{"compound": "NaNdP2S6", "space_group": "P-1", "method": "r2SCAN", "electric field gradient V_zz at Na [×10²¹ V/m²]": 0.73, "η of the EFG at Na": 0.94, "magnitude of the Na quadrupole coupling constant [MHz]": 1.84, "highest Na NQR frequency [MHz]": 1.05}
{"compound": "C16H16O2S", "space_group": "P-1", "method": "r2SCAN+rVV10", "electric field gradient V_zz at S [×10²¹ V/m²]": -22.6, "η of the EFG at S": 0.85, "magnitude of the S quadrupole coupling constant [MHz]": 37.9, "highest S NQR frequency [MHz]": 21.1}
{"compound": "V4InC2P", "space_group": "P-6m2", "method": "r2SCAN", "electric field gradient V_zz at In [×10²¹ V/m²]": -19.5, "η of the EFG at In": 0.00, "magnitude of the In quadrupole coupling constant [MHz]": 364, "highest In NQR frequency [MHz]": 60.6, "electric field gradient V_zz at C [×10²¹ V/m²]": 0.24, "η of the EFG at C": 0.00}
{"compound": "Ba4S", "space_group": "Pm-3m", "method": "r2SCAN+rVV10", "electric field gradient V_zz at S [×10²¹ V/m²]": 0.00}